Task: estimate the GGA-PBEsol result for orthorhombic ordered Sn0.25Si0.75 (space group Fmm2, #42) (+1.5% biaxial strain in the (010) plane, other dimensions held) (remark: without LO-TO splitting).
Answer: top optical phonon 460 cm⁻¹